AlN, (Si$_{Al}$–Y$_{Al}$) defect complex, charge 0, spin 1/2, about C1 symmetry, nucleus: Y with 5 N at 2.15 to 2.92 Å, part of the defect, 2.96 Å from the atom with the most spin / HSE06 hybrid DFT / net spin on the atom (in its Voronoi cell): 0.189 electrons / net s spin on the atom (in its PAW sphere): 0.007 electrons / net p spin on the atom (in its PAW sphere): 0.068 electrons / net d spin on the atom (in its PAW sphere): 0.116 electrons / net f spin on the atom (in its PAW sphere): 0.012 electrons
baddeleyite (ZrO$_2$), (Cl$_{O}$–Va$_{O}$) defect complex, charge +2, spin 1/2, on the O site with 3 Zr at a mean 2.09 Å and the O site with 3 Zr at a mean 2.09 Å, about C1 symmetry, nucleus: Zr with 6 O at 2.05 to 2.27 Å, with the most spin / DD-PBE0 on HSE06 geometries / net spin on the atom (in its Voronoi cell): 0.239 electrons
rutile SnO$_2$ (P4$_2$/mnm, no. 136), Pd$_{Sn}$, charge -1, spin 1/2, about C2h symmetry, nucleus: Pd with 6 O at 2.03 to 2.19 Å, part of the defect and with the most spin / DD-PBE0 on HSE06 geometries / net spin on the atom (in its Voronoi cell): 0.653 electrons
Si, (Bi$_{Si}$–N$_{i}$) defect complex, charge +1, spin 1/2, about Cs symmetry, nucleus: Si with 1 N at 1.76 Å and 3 Si at 2.33 to 2.41 Å, 3.08 Å from the atom with the most spin / r²SCAN on HSE06 geometries (remark: sensitive to the k-mesh) / net spin on the atom (in its Voronoi cell): 0.026 electrons
HfO$_2$ (Pca2$_1$, no. 29), (Al$_{Hf}$–H$_{i}$) defect complex, charge -1, spin 1/2, about C1 symmetry, nucleus: Hf with 7 O at 2.05 to 2.23 Å, 3.44 Å from the atom with the most spin / HSE06 hybrid DFT (remark: this charge is never the stable one; the electron may be partly the host's own) / net spin on the atom (in its Voronoi cell): 0.018 electrons / net s spin on the atom (in its PAW sphere): 0.001 electrons / net d spin on the atom (in its PAW sphere): 0.017 electrons
GaP, (Te$_{P}$–H$_{i}$) defect complex, charge +1, spin 1/2, about Cs symmetry, nucleus: Te with 4 Ga at 2.62 to 2.66 Å and 1 H at 2.64 Å, part of the defect, 5.98 Å from the atom with the most spin / PBEsol on HSE06 geometries (remark: this charge is never the stable one) / net spin on the atom (in its Voronoi cell): 0.009 electrons
β-Si$_3$N$_4$, (C$_{Si}$–Ge$_{Si}$) defect complex, charge -1, spin 1/2, about C1 symmetry, nucleus: Si with 4 N at 1.72 to 1.74 Å, 2.49 Å from the atom with the most spin / r²SCAN on HSE06 geometries / net spin on the atom (in its Voronoi cell): 0.033 electrons
hexagonal La$_2$O$_3$ (P-3m1, no. 164), (Zr$_{La}$–O$_{i}$) defect complex, charge +2, spin 1/2, about C1 symmetry, nucleus: La with 8 O at 2.30 to 2.88 Å, 2.88 Å from the atom with the most spin / HSE06 hybrid DFT / net spin on the atom (in its Voronoi cell): -0.005 electrons / net p spin on the atom (in its PAW sphere): -0.001 electrons / net d spin on the atom (in its PAW sphere): -0.003 electrons
theta-Al$_2$O$_3$, (Ga$_{Al}$–Hf$_{Al}$) defect complex, charge 0, spin 1/2, on the Al site with 4 O at a mean 1.77 Å and the Al site with 6 O at a mean 1.93 Å, about C1 symmetry, nucleus: Hf with 6 O at 2.02 to 2.25 Å, part of the defect and with the most spin / r²SCAN on HSE06 geometries (remark: this charge is never the stable one) / net spin on the atom (in its Voronoi cell): 0.315 electrons
4H-SiC (P63mc), vanadium (V, which isn't a vacancy) on Si's site next to interstitial F, 4H polytype, charge -1, spin 1/2, on the hexagonal site of Si, about Cs symmetry, nucleus: Si with 4 C at 1.84 to 1.89 Å, 3.11 Å from the atom with the most spin, mean of 2 alike / PBEsol on HSE06 geometries (remark: a mean over unlike nuclei or directions) / net spin on the atom (in its Voronoi cell): 0.005 electrons
beta-Ga$_2$O$_3$, (Al$_{Ga}$–Ca$_{Ga}$) defect complex, charge +1, spin 1, on the Ga site with 6 O at a mean 2.00 Å and the Ga site with 6 O at a mean 2.00 Å, about C1 symmetry, nucleus: Ca with 6 O at 2.12 to 2.31 Å, part of the defect, 2.31 Å from the atom with the most spin / PBEsol on HSE06 geometries / net spin on the atom (in its Voronoi cell): -0.005 electrons
HfSiO$_4$ (I4$_1$/amd, no. 141), (La$_{Hf}$–Va$_{O}$) defect complex, charge -2, spin 1/2, about Cs symmetry, nucleus: Hf with 7 O at 2.10 to 2.28 Å, with the most spin / r²SCAN on HSE06 geometries / net spin on the atom (in its Voronoi cell): 0.386 electrons
low quartz (SiO$_2$), (Zr$_{Si}$–O$_{i}$) defect complex, charge -1, spin 1/2, about C1 symmetry, nucleus: Si with 4 O at 1.59 to 1.63 Å, 2.92 Å from the atom with the most spin / PBEsol on HSE06 geometries / net spin on the atom (in its Voronoi cell): 0.000 electrons
C-type Y$_2$O$_3$, (Ca$_{Y}$–Ge$_{Y}$) defect complex, charge +1, spin 1/2, on the Y site with 6 O at a mean 2.28 Å and the Y site with 6 O at a mean 2.28 Å, about C1 symmetry, nucleus: Y with 6 O at 2.19 to 2.43 Å, 2.29 Å from the atom with the most spin / PBEsol on HSE06 geometries / net spin on the atom (in its Voronoi cell): -0.007 electrons
HfZrO4 (Pc), Ta on Hf's site next to Y on Zr's site, polar orthorhombic phase, Hf and Zr in alternate (001) planes, charge +1, spin 1/2, about C1 symmetry, nucleus: Ta with 7 O at 1.92 to 2.26 Å, part of the defect, 4.84 Å from the atom with the most spin / HSE06 hybrid DFT (remark: a lower, rearranged state exists) / net spin on the atom (in its Voronoi cell): 0.000 electrons
InP, Ga$_{P}$, charge -1, spin 1/2, about C1 symmetry, nucleus: In with 1 Ga at 2.52 Å and 3 P at 2.58 to 2.59 Å, 2.52 Å from the atom with the most spin / PBEsol on HSE06 geometries / net spin on the atom (in its Voronoi cell): 0.005 electrons
diamond (C), (B$_{C}$–C$_{i}$) defect complex, charge 0, spin 1/2, about Cs symmetry, nucleus: C with 3 C at 1.25 to 1.44 Å and 1 B at 1.89 Å, part of the defect, 1.25 Å from the atom with the most spin / r²SCAN on HSE06 geometries / net spin on the atom (in its Voronoi cell): -0.026 electrons
MgO, Re$_{Mg}$, charge +1, spin 1, about D4h symmetry, nucleus: Re with 6 O at 2.06 to 2.13 Å, part of the defect and with the most spin / PBEsol on HSE06 geometries / net spin on the atom (in its Voronoi cell): 1.444 electrons
ZrSiO4 (I41/amd), vacancy of Zr, charge -1, spin 1/2, about C1 symmetry, nucleus: Si with 4 O at 1.58 to 1.66 Å, 3.25 Å from the atom with the most spin / DD-PBE0 on HSE06 geometries (remark: this charge is never the stable one; the state is in doubt) / net spin on the atom (in its Voronoi cell): 0.000 electrons
Si2N2O (Cmc21), C on N's site next to N on O's site, charge +1, spin 1/2, about C1 symmetry, nucleus: Si with 3 N at 1.65 to 1.71 Å and 1 C at 1.83 Å, 1.71 Å from the atom with the most spin / DD-PBE0 on HSE06 geometries / net spin on the atom (in its Voronoi cell): 0.036 electrons
zinc-blende SiGe, Mn$_{Si}$, an ordered alloy, charge 0, spin 3/2, about C3v symmetry, nucleus: Mn with 4 Ge at 2.45 to 2.51 Å, part of the defect and with the most spin / DD-PBE0 on HSE06 geometries (remark: may be spin-contaminated; sensitive to the k-mesh) / net spin on the atom (in its Voronoi cell): 3.971 electrons
GaAs, (N$_{As}$–Si$_{Ga}$) defect complex, charge 0, spin 1/2, about Cs symmetry, nucleus: Ga with 4 As at 2.45 to 2.48 Å, 7.59 Å from the atom with the most spin, mean of 2 alike / r²SCAN on HSE06 geometries (remark: this charge is never the stable one; probably depends on the cell's size) / net spin on the atom (in its Voronoi cell): 0.018 electrons
rutile TiO$_2$, Tc$_{Ti}$, charge -2, spin 3/2, about Cs symmetry, nucleus: Tc with 6 O at 1.97 to 2.06 Å, part of the defect and with the most spin / HSE06 hybrid DFT (remark: this charge is never the stable one) / net spin on the atom (in its Voronoi cell): 1.691 electrons / net s spin on the atom (in its PAW sphere): 0.007 electrons / net p spin on the atom (in its PAW sphere): 0.005 electrons / net d spin on the atom (in its PAW sphere): 1.609 electrons / net f spin on the atom (in its PAW sphere): 0.002 electrons
tetragonal GeO$_2$, (As$_{Ge}$–Si$_{Ge}$) defect complex, charge 0, spin 1/2, about C2v symmetry, nucleus: Ge with 6 O at 1.87 to 1.92 Å, 2.93 Å from the atom with the most spin / r²SCAN on HSE06 geometries (remark: this charge is never the stable one) / net spin on the atom (in its Voronoi cell): 0.008 electrons